Calculated properties

At the PET-OMAD-S+D3(BJ) (machine-learned potential) level, Ga3P2As in Imm2 (+2.4% uniaxial strain along [001], other dimensions held) shows an E(ε) − E(0) of 4.187 meV/atom and an axial stress under uniaxial loading (tensile positive) of 2.737 GPa.

According to PET-MAD-S 1.6 (machine-learned potential), CsSnBr2I in Amm2 (+2% [001] uniaxial strain, lateral dimensions fixed) has an E(ε) − E(0) of 1.464 meV/atom and an axial stress under uniaxial loading (tensile positive) of 0.470 GPa.

At the PET-OMat-S (machine-learned potential) level, WMo2N3 in P-6m2 (under biaxial strain of -2% in the (11-20) plane) shows an E(ε) − E(0) of 16.62 meV/atom and a mean in-plane stress σ∥ (positive = tensile) of -13.26 GPa.

According to Stillinger-Weber (force field), ordered ZnTe0.5Se0.5 in P-4m2 (+1% biaxial (100) strain at constant perpendicular cell length) has an E(ε) − E(0) of 2.650 meV/atom and a mean in-plane stress σ∥ (positive = tensile) of 1.614 GPa.